Within r2SCAN+rVV10, Tl4Y3PuSe8 [R-3m] is found to have a mean Bader charge (Tl) of 0.57 e, a mean Bader charge (Y) of 1.95 e, a mean Bader charge (Pu) of 1.71 e and a mean Bader charge (Se) of -1.23 e.
Within r2SCAN, orthorhombic Sc₂HfS₄ [Cmmm, #65] is found to have a mean Bader charge (Sc) of 1.73 e, a mean Bader charge (Hf) of 2.05 e and a mean Bader charge (S) of -1.38 e.
Within r2SCAN, BiRh3Te5 [P2/m] is found to have a mean Bader charge (Bi) of 0.48 e, a mean Bader charge (Rh) of -0.26 e and a mean Bader charge (Te) of 0.06 e.
BiCrAsO6 [C2] was studied in r2SCAN+U, where its mean Bader charge (Bi) equals 2.13 e, its mean Bader charge (Cr) equals 2.08 e, its mean Bader charge (As) equals 2.87 e and its mean Bader charge (O) equals -1.18 e.
Within r2SCAN, Ra2LuAg5S6 [C2/m] is found to have a mean Bader charge (Ag) of 0.34 e, a mean Bader charge (Ra) of 1.52 e, a mean Bader charge (Lu) of 2.01 e and a mean Bader charge (S) of -1.12 e.
Within r2SCAN, tetragonal YPt₉Al₂ [P4/mmm, #123] is found to have a mean Bader charge (Y) of 1.79 e, a mean Bader charge (Pt) of -0.67 e and a mean Bader charge (Al) of 2.14 e.
tetragonal Fr₂NbAt₆ [I4/mmm, #139] was studied in r2SCAN+rVV10, where its mean Bader charge (Fr) equals 0.81 e, its mean Bader charge (Nb) equals 1.49 e and its mean Bader charge (At) equals -0.52 e.
Within r2SCAN+U, triclinic RaCuP₂O₇ [P-1, #2] is found to have a mean Bader charge (Ra) of 1.75 e, a mean Bader charge (Cu) of 1.33 e, a mean Bader charge (P) of 3.86 e and a mean Bader charge (O) of -1.54 e.
Within r2SCAN, cubic Ca₃Ir₄Sn₄ [I-43m, #217] is found to have a mean Bader charge (Ca) of 1.43 e, a mean Bader charge (Ir) of -1.26 e and a mean Bader charge (Sn) of 0.19 e.
Rb3Cr2NpSe6 [C2/m] was studied in r2SCAN+rVV10, where its mean Bader charge (Rb) equals 0.77 e, its mean Bader charge (Cr) equals 1.28 e, its mean Bader charge (Np) equals 1.81 e and its mean Bader charge (Se) equals -1.11 e.
tetragonal YMnSiN [P4/nmm, #129] was studied in r2SCAN, where its mean Bader charge (Y) equals 1.94 e, its mean Bader charge (Mn) equals 0.13 e, its mean Bader charge (Si) equals 0.11 e and its mean Bader charge (N) equals -2.18 e.
Within r2SCAN+rVV10, KTlPdBr6 [C2] is found to have a mean Bader charge (K) of 0.86 e, a mean Bader charge (Tl) of 1.13 e, a mean Bader charge (Pd) of 0.52 e and a mean Bader charge (Br) of -0.42 e.